Crystal  System  Method  Remark  Mean energy of the second-lowest majority-spin V d level in the conduction band above the valence band edge [eV]  Bottom of the second-lowest majority-spin vanadium d level in the conduction band above the valence band edge [eV]  E_top(second-lowest V d level, majority spin, in CB) − E_VBM [eV]  Occupation of the second-lowest V-d state within the conduction band (majority-spin channel) [%]  V projection of the second-lowest majority-spin V d-like band in the CB [%]
Si:V (Fd-3m, [V] = 7.7×10²⁰ cm⁻³, 1.56% of Si sites)  regularly spaced neutral dopants, constrained to the pristine r2SCAN cell, no SO coupling  HSE06 on r2SCAN geometries  not checked against measurements; its carriers are neither clearly free nor bound; the valence band edge is ill-defined  1.96  1.96  1.96  0.0  45
heavily V-doped ZnO (P6₃mc) at a doping level of 5.9×10²⁰ cm⁻³ (1.39% of Zn replaced)  regularly spaced neutral dopants, constrained to the pristine r2SCAN cell, no SO coupling  r²SCAN  not checked against measurements  3.60  3.51  3.90  0.0  66